Computed values

gaseous ReMe3, name: trimethylrhenium; binary-encounter-Bethe (BEB) theory on Hartree-Fock orbitals with an ωB97M-V threshold (remark: not checked against measurements; Hartree-Fock's electronic state may differ from DFT's); total electron-impact ionization cross section Q$_{ion}$(50 eV): 14.7 Å²; total electron-impact ionization cross section Q$_{ion}$(70 eV): 15.3 Å²; total electron-impact ionization cross section Q$_{ion}$(100 eV): 14.7 Å²; total electron-impact ionization cross section Q$_{ion}$(200 eV): 11.5 Å²; total electron-impact ionization cross section Q$_{ion}$(500 eV): 6.70 Å²; total electron-impact ionization cross section Q$_{ion}$(1000 eV): 4.05 Å²
gaseous Nb(NtBu)H, name: (tert-butylimido)hydridoniobium; binary-encounter-Bethe (BEB) theory on Hartree-Fock orbitals with an ωB97M-V threshold (remark: not checked against measurements; Hartree-Fock's electronic state may differ from DFT's); total electron-impact ionization cross section Q$_{ion}$(50 eV): 18.0 Å²; total electron-impact ionization cross section Q$_{ion}$(70 eV): 18.8 Å²; total electron-impact ionization cross section Q$_{ion}$(100 eV): 18.1 Å²; total electron-impact ionization cross section Q$_{ion}$(200 eV): 14.2 Å²; total electron-impact ionization cross section Q$_{ion}$(500 eV): 8.27 Å²; total electron-impact ionization cross section Q$_{ion}$(1000 eV): 5.00 Å²
gaseous MoCp2(OMe)2, name: bis(cyclopentadienyl)dimethoxomolybdenum; binary-encounter-Bethe (BEB) theory on Hartree-Fock orbitals with an ωB97M-V threshold (remark: not checked against measurements; Hartree-Fock's electronic state may differ from DFT's); total electron-impact ionization cross section Q$_{ion}$(50 eV): 33.2 Å²; total electron-impact ionization cross section Q$_{ion}$(70 eV): 35.5 Å²; total electron-impact ionization cross section Q$_{ion}$(100 eV): 34.9 Å²; total electron-impact ionization cross section Q$_{ion}$(200 eV): 28.1 Å²; total electron-impact ionization cross section Q$_{ion}$(500 eV): 16.7 Å²; total electron-impact ionization cross section Q$_{ion}$(1000 eV): 10.2 Å²
gaseous WH, name: tungsten monohydride; binary-encounter-Bethe (BEB) theory on Hartree-Fock orbitals with an ωB97M-V threshold (remark: not checked against measurements; its ionization threshold is unsure; Hartree-Fock's electronic state may differ from DFT's); total electron-impact ionization cross section Q$_{ion}$(50 eV): 7.13 Å²; total electron-impact ionization cross section Q$_{ion}$(70 eV): 7.05 Å²; total electron-impact ionization cross section Q$_{ion}$(100 eV): 6.55 Å²; total electron-impact ionization cross section Q$_{ion}$(200 eV): 4.95 Å²; total electron-impact ionization cross section Q$_{ion}$(500 eV): 2.82 Å²; total electron-impact ionization cross section Q$_{ion}$(1000 eV): 1.69 Å²